DFT results

Q: What does r²SCAN give for amorphous SiO<sub>2</sub>/predominantly crystalline HfO<sub>2</sub> with an oxide layer of 50% dysprosium and 50% niobium (remark: a learned potential made the glass)?
A: The threshold shift is -0.308 V, the added thickness is 2.955 Å and the energy per cation from its crystalline oxide is -0.120 eV.

Task: estimate the r2SCAN+rVV10 result for the ScN(001)/Pb(111) interface (remark: this method failed its lab check).
Answer: work of separation 0.66 J/m², work of adhesion (at most twice the metal's surface energy) 0.66 J/m² and contact angle 65 degrees

Task: estimate the r2SCAN+rVV10 result for a film of Pm-3n Nb<sub>3</sub>Sn(111) on P-3m1 SrMg<sub>2</sub>Sb<sub>2</sub>(0001) (remark: this method failed a lab check: work of separation).
Answer: work of separation 1.83 J/m²

Q: What does r2SCAN+rVV10 give for the Ta-terminated Ta<sub>2</sub>AlC(0001)/TiAl(101) interface?
A: The spacing is 2.38 Å.

Q: What does r2SCAN with HSE06 band edges give for largely disordered Lu<sub>3</sub>Ta on top of a-HfO<sub>2</sub>, with 2 O/nm² at the interface (remark: a learned potential made the glass; doubtful)?
A: The hole barrier is 4.595 eV.

Q: What does r²SCAN give for crystalline TaTi on top of a-HfO<sub>2</sub> (remark: a learned potential made the glass; this method failed its lab check)?
A: The effective work function is 3.648 eV.

Task: estimate the r2SCAN with HSE06 band edges result for VH2 on InP(110) (remark: this method failed its lab check).
Answer: electron barrier 0.23 eV and hole barrier 1.11 eV

Task: estimate the r2SCAN+rVV10 with HSE06 band edges result for P4/nmm AgLaOS(001) on top of F-43m InAs(100).
Answer: valence offset (film less substrate) -0.44 eV and conduction offset (film less substrate) 1.66 eV

Task: estimate the r²SCAN result for MgEr on SiGe(001).
Answer: interface energy -1.66 J/m²

Q: What does r2SCAN+rVV10 with HSE06 band edges give for Ia-3 In<sub>2</sub>O<sub>3</sub>(100) on top of P2<sub>1</sub>/m TiS<sub>3</sub>(001)?
A: The valence offset (film less substrate) is -2.13 eV and the conduction offset (film less substrate) is -0.62 eV.

Q: What does r2SCAN+rVV10 give for a film of P4/mmm NbIr(100) on P6/mmm YGa<sub>2</sub>(10-11)?
A: The work of separation is 3.85 J/m², the shortest distance across is 2.45 Å and the contact potential is 0.38 eV.

Task: estimate the r2SCAN+rVV10 with HSE06 band edges result for a WSe<sub>2</sub>/Cu<sub>2</sub>WS<sub>4</sub> van der Waals heterostructure (remark: this method failed a lab check: barrier for holes).
Answer: hole barrier from the lower sheet into the upper -1.079 eV

Task: estimate the r2SCAN+rVV10 result for the Bi<sub>2</sub>O<sub>3</sub>(−101)/Ir(001) interface (remark: this method failed a lab check: a work of adhesion's change between two substrates).
Answer: work of separation 1.60 J/m², work of adhesion (at most twice the metal's surface energy) 1.60 J/m² and contact angle 123 degrees

Task: estimate the r2SCAN+rVV10 with HSE06 band edges result for I-42d AgAlS<sub>2</sub>(101) on top of I-42d MgGeP<sub>2</sub>(101), fit 2 (remark: this method missed its lab check).
Answer: valence offset (film less substrate) -0.46 eV and conduction offset (film less substrate) 0.65 eV

Task: estimate the r2SCAN+rVV10 with HSE06 band edges result for Pm-3m CsCl(110) on top of R-3 MgTiO<sub>3</sub>(10-14).
Answer: valence offset (film less substrate) 0.17 eV and conduction offset (film less substrate) 1.49 eV

Q: What does r2SCAN+rVV10 give for a film of Pmmn RuB<sub>2</sub>(100) on R-3m KErS<sub>2</sub>(0001) (remark: this method failed a lab check: work of separation)?
A: The work of separation is 0.41 J/m².

Q: What does r2SCAN+rVV10 with HSE06 band edges give for P4mm PbTiO<sub>3</sub>(210) on top of Pa-3 RuSe<sub>2</sub>(100)?
A: The valence offset (film less substrate) is -0.29 eV and the conduction offset (film less substrate) is 1.34 eV.

Q: What does r2SCAN with HSE06's opening give for amorphous SiO<sub>2</sub>/predominantly crystalline HfO<sub>2</sub> with an oxide layer of 75% gadolinium and 25% magnesium (remark: a learned potential made the glass; 4f levels left out)?
A: The calculated slab gap is 4.996 eV.

Q: What does r2SCAN+rVV10 give for P-6m2 InSe(0001) on P-31m InSiTe3(0001)?
A: The work of separation is 0.27 J/m², the shortest distance across is 3.91 Å and the interface dipole is 0.10 eV.

Task: estimate the r2SCAN+rVV10 result for ML antimonene on an Au(100) electrode.
Answer: unrelaxed work of separation 1.072 J/m², spacing 2.441 Å, work function of the contact 5.147 eV and change of vacuum level on adding the sheet -0.835 eV

Q: What does r2SCAN+rVV10 give for the LiTaO<sub>3</sub>(11−20)/Ir(111) interface?
A: The spacing is 1.64 Å.

Task: estimate the r2SCAN with HSE06 band edges result for the interface between TaB<sub>2</sub> and AlAs(110) (remark: this method failed a lab check: a barrier's change between two contacts on one III–V crystal; this method failed a lab check: a barrier's change between two nitrides or other such compounds on Si or Ge).
Answer: electron barrier 0.43 eV and hole barrier 1.56 eV

Q: What does r2SCAN+rVV10 give for a film of F-43m ZnSe(110) on Pna2<sub>1</sub> MgGeN<sub>2</sub>(010)?
A: The work of separation is 0.79 J/m², the shortest distance across is 1.99 Å and the interface dipole is 0.57 eV.

Q: What does r²SCAN give for Zn3Fe on amorphous HfO2 (remark: a learned potential made the glass)?
A: The work function of the parted electrode is 4.091 eV and the unrelaxed work of separation is 0.987 J/m².